compound	symmetry	theory	mean distance from the La site to its 6 nearest neighbours [Å]
LaYSi2O7	C2	PBEsol	2.417